optB86b-vdW gives monoclinic In₅P₈S₅ [C2] a mass density of 3.70 g/cc and a signed distance to the hull of all other phases (positive above) of 41 meV per atom.